{"compound": "complex of one oxygen vacancy and 2 hydrogen atoms near the a-HfO2/a-SiO2 interface", "system": "0.3 Å into the amorphous HfO2 from interface 1", "method": "HSE06", "remark": "one site in one model; a metastable level; the glass itself may hold the carrier; this method missed its lab check", "trap energy E_T − E_V for the 0/-1 transition, with respect to the a-HfO2 valence band [eV]": 4.89}
{"compound": "H_i near the a-HfO2/a-Al2O3 interface", "system": "0.3 Å into the amorphous Al2O3 from interface 2, bonded to 1 O at charge +1, bonded to 2 Hf at charge -1", "method": "TASK", "remark": "one site in one model; not converged with the cell's size; its depth differs with its charge; the same calculation in HSE06 missed its lab check", "trap energy E_T − E_V for the +1/-1 transition, with respect to the a-HfO2 valence band [eV]": 2.84}